Simulation summary

| Formula | Symmetry | Method | Wavelength (dip in reflectance) [nm] | Reflectance (dip in reflectance) [%] |
|---|---|---|---|---|
| MoPdAu | I4mm | r2SCAN | 510 | 51 |
| B2 C2 Sm1 | P4/mbm | r2SCAN | 470 | 19 |
| Ba2 Ir1 Rh3 Sn4 | P-4m2 | r2SCAN | 650 | 51 |
| Er4 Ga12 Pd1 | Im-3m | r2SCAN | 550 | 61 |